Calculated properties

At the r²SCAN level, Zr4CaAs5 (R-3m) shows an orientationally averaged coefficient of linear thermal expansion α_L at 300 K from fully quasiharmonic r²SCAN calculations of 10.8 10⁻⁶/K and a fraction of the positive contribution to thermal expansion canceled by modes with negative Grüneisen parameters at 300 K (r2SCAN) of 0.00 %.
According to r²SCAN, delafossite CuAlO2 (R-3m) has an orientationally averaged coefficient of linear thermal expansion α_L at 300 K from fully quasiharmonic r²SCAN calculations of 6.6 10⁻⁶/K and a fraction of the positive contribution to thermal expansion canceled by modes with negative Grüneisen parameters at 300 K (r2SCAN) of 0.00 %. In experiments on it, the linear thermal expansion coefficient is 11 10⁻⁶/K (delafossite, along a).
At the r²SCAN level, Mo6Ba4O19 (I23) shows an orientationally averaged coefficient of linear thermal expansion α_L at 300 K from fully quasiharmonic r²SCAN calculations of 5.9 10⁻⁶/K, a fraction of the positive contribution to thermal expansion canceled by modes with negative Grüneisen parameters at 300 K (r2SCAN) of 1 % and a high-temperature α_V·B_T (r2SCAN estimate) of 2.49 MPa/K.
According to r²SCAN, Mg4B6O13 (I-43m) has an orientationally averaged coefficient of linear thermal expansion α_L at 300 K from fully quasiharmonic r²SCAN calculations of 3.1 10⁻⁶/K, a fraction of the positive contribution to thermal expansion canceled by modes with negative Grüneisen parameters at 300 K (r2SCAN) of 12 % and a κ_lat/α_linear (r2SCAN, 300 K) of 7.13 MW/m.
At the r²SCAN level, calcite-type scandium borate shows an orientationally averaged coefficient of linear thermal expansion α_L at 300 K from fully quasiharmonic r²SCAN calculations of 5.1 10⁻⁶/K, a fraction of the positive contribution to thermal expansion canceled by modes with negative Grüneisen parameters at 300 K (r2SCAN) of 4 %, a lowest linear thermal expansion coefficient in any direction at 300 K (r2SCAN) of 2.0 10⁻⁶/K, a maximum directional CTE α_max (r2SCAN, 300 K) of 10.9 10⁻⁶/K, a difference between the largest and smallest axial coefficients of thermal expansion at 300 K from r2SCAN of 8.9 10⁻⁶/K and a minimum axial CTE at 300 K (r2SCAN) of 2.0 10⁻⁶/K. Experiment gives it a linear thermal expansion coefficient of 9.72 10⁻⁶/K (calcite type, along c, 298 K).
At the r²SCAN level, Li3Zn2Sn4 (P63/mmc) shows an orientationally averaged coefficient of linear thermal expansion α_L at 300 K from fully quasiharmonic r²SCAN calculations of 20.4 10⁻⁶/K, a fraction of the positive contribution to thermal expansion canceled by modes with negative Grüneisen parameters at 300 K (r2SCAN) of 0.00 % and an Eα² at 300 K (Young's modulus E, mean linear CTE α from r2SCAN) of 25.8 J/(m³ K²).
According to r²SCAN, BiMg23La6 (Fm-3m) has an orientationally averaged coefficient of linear thermal expansion α_L at 300 K from fully quasiharmonic r²SCAN calculations of 17.5 10⁻⁶/K, a fraction of the positive contribution to thermal expansion canceled by modes with negative Grüneisen parameters at 300 K (r2SCAN) of 0.00 % and a (∂P/∂T)_V (high-T limit, r2SCAN) of 1.96 MPa/K.
At the r²SCAN level, MnCoZn2 (Immm) shows an orientationally averaged coefficient of linear thermal expansion α_L at 300 K from fully quasiharmonic r²SCAN calculations of 15.3 10⁻⁶/K, a fraction of the positive contribution to thermal expansion canceled by modes with negative Grüneisen parameters at 300 K (r2SCAN) of 1 % and a thermal expansion mismatch (r2SCAN mean α_L at 300 K vs. 21 × 10⁻⁶/K) of 6.9 10⁻⁶/K.
According to r²SCAN, Na5Nd4Si4O16F (I-4) has an orientationally averaged coefficient of linear thermal expansion α_L at 300 K from fully quasiharmonic r²SCAN calculations of 12.5 10⁻⁶/K, a fraction of the positive contribution to thermal expansion canceled by modes with negative Grüneisen parameters at 300 K (r2SCAN) of 1 % and a thermal expansion mismatch (r2SCAN mean α_L at 300 K vs. 17 × 10⁻⁶/K) of 5.3 10⁻⁶/K.
At the r²SCAN level, phosphorus oxynitride (I4_1/a) shows an orientationally averaged coefficient of linear thermal expansion α_L at 300 K from fully quasiharmonic r²SCAN calculations of 5.2 10⁻⁶/K and a fraction of the positive contribution to thermal expansion canceled by modes with negative Grüneisen parameters at 300 K (r2SCAN) of 25 %.
According to r²SCAN, alpha-manganese(II) selenide (Fm-3m) has an orientationally averaged coefficient of linear thermal expansion α_L at 300 K from fully quasiharmonic r²SCAN calculations of 17.9 10⁻⁶/K and a fraction of the positive contribution to thermal expansion canceled by modes with negative Grüneisen parameters at 300 K (r2SCAN) of 1 %.
According to r²SCAN, CmO2 (Fm-3m) has an orientationally averaged coefficient of linear thermal expansion α_L at 300 K from fully quasiharmonic r²SCAN calculations of 12.0 10⁻⁶/K, a fraction of the positive contribution to thermal expansion canceled by modes with negative Grüneisen parameters at 300 K (r2SCAN) of 0.00 % and a r2SCAN-calculated mismatch of mean CLTE (300 to 1000 K) with a 11 × 10⁻⁶/K reference of 1.5 10⁻⁶/K.
According to r²SCAN, ordered Hf1.5Ti0.5Ni (Fd-3m) has an orientationally averaged coefficient of linear thermal expansion α_L at 300 K from fully quasiharmonic r²SCAN calculations of 11.6 10⁻⁶/K, a fraction of the positive contribution to thermal expansion canceled by modes with negative Grüneisen parameters at 300 K (r2SCAN) of 0.00 % and a CTE-mismatch stress per kelvin on a Si substrate (r2SCAN CTE) of 1.80 MPa/K.
According to r²SCAN, Os4ReZr5 (R-3m) has an orientationally averaged coefficient of linear thermal expansion α_L at 300 K from fully quasiharmonic r²SCAN calculations of 5.7 10⁻⁶/K and a fraction of the positive contribution to thermal expansion canceled by modes with negative Grüneisen parameters at 300 K (r2SCAN) of 0.00 %.
According to r²SCAN, Sn3ZrO8 (Pmmm) has an orientationally averaged coefficient of linear thermal expansion α_L at 300 K from fully quasiharmonic r²SCAN calculations of 3.4 10⁻⁶/K, a fraction of the positive contribution to thermal expansion canceled by modes with negative Grüneisen parameters at 300 K (r2SCAN) of 16 % and a κ_lat/α_linear (r2SCAN, 300 K) of 9.43 MW/m.
According to r²SCAN, VO (Pmmn) has an orientationally averaged coefficient of linear thermal expansion α_L at 300 K from fully quasiharmonic r²SCAN calculations of 8.4 10⁻⁶/K and a fraction of the positive contribution to thermal expansion canceled by modes with negative Grüneisen parameters at 300 K (r2SCAN) of 1 %.